We ran HSE on Co4FeCuSe8 [I-4m2, no. 119] (remark: not the ground state) and found that its density of states within about 0.4 eV of the Fermi energy is 0.203 states/eV per atom, its electron spin polarization in an energy window around EF is 25.54 % and its maximum spin magnetic moment on a single atom is 3.337 μB.
We ran r²SCAN+rVV10 on AlGa4Ni5 [P4/mmm, no. 123] and found that its calculated Eg is 0.0 eV.